First-principles data

[hybrid DFT (HSE06)] CaLa2Bi9 in P4/mmm, neutral La vacancy, 24-atom cell, from the pure elements (remark: doubtful: it includes the strain energy of another functional's geometry): defect formation energy = 3.23 eV
[mBEEF] (100) Rh2Cu5 surface in C2/c, 11.4 Å thick film: calculated band gap = 0.00 eV
[DFT (PBEsol)] ordered In0.25Ga0.75As in Pm, point defect Te_As (site 3 of 4), site fraction 1/16 (remark: doubtful): substitution energy = 0.69 eV
[HISS] Zr2VS4Te2 in Cm, neutral vanadium on the Zr site (4-fold site), 27 atoms per supercell: net spin moment of the cell = 5.989 μB, largest spin moment on one atom = 1.813 μB
[HISS] (11-20) CsScS2 surface in R3m, 5.7 Å thick film: calculated smallest direct gap = 3.248 eV
[DFT (r2SCAN)] (100) Na3CrO4 surface in I-42m, 7.5 Å thick film: largest spin moment on one atom = 1.565 μB
[DFT (PBEsol)] (0001) Rh2Cu2Zn3 surface in R-3m, 6.0 Å thick film: surface energy = 1.67 J/m2
[DFT (r2SCAN)] GaNbO4 in Pnc2, (010) surface, 9.3 Å film: ionization energy = 9.05 eV
[WC] Al6P3AsSb2 in P3m1, point defect Sb_As⁰, 48 atoms per supercell: calculated gap between filled and empty levels = 0.109 eV
[r²SCAN+SOC] Ir3S8 in R-3, point defect O_S (3-fold site), site fraction 1/24: density of states within about 0.4 eV of the Fermi level = 0.214 states/eV per atom
[DFT (PBEsol)] (001) Mg5Rh4Ga2 surface in P-1, 22.4 Å thick film: work function = 4.43 eV
[DFT (r2SCAN)] NaSrLaBr6 in P3, point defect Sr_i⁰, 27 atoms per supercell: largest shift of a host atom = 2.279 Å
[HISS] (110) half-Heusler TiNiSb surface, 6.2 Å thick film: calculated band gap = 0.00 eV
[r²SCAN+D3(BJ)+SOC] BaZnGa2Al in I-4m2, point defect Al_Ga⁰, 25-atom supercell, elemental reference states (remark: doubtful: it includes the strain energy of another functional's geometry): defect formation energy = 0.43 eV
[DFT-LDA] GeBiSbTe4 in C2/m, isolated sheet, 2-layer: calculated band gap = 0.54 eV; vs expt.: bulk GeBiSbTe4 (trigonal, R-3m): band gap 0.2 eV
[DFT (PBEsol)] PtPd2Te6 in P-3m1: density of states within about 0.4 eV of the Fermi level = 0.441 states/eV per atom